First-principles data

V2Al (Cmcm, #63) by DFT-r2SCAN -> average volume per atom 13.8 Å³ per atom
ZnCd4S2Se3 (R3m, #160), +2% biaxial strain parallel to (0001) by DFT-r2SCAN -> strain energy per atom 5.796 meV per atom, half-trace of the in-plane stress tensor (compression negative) 1.741 GPa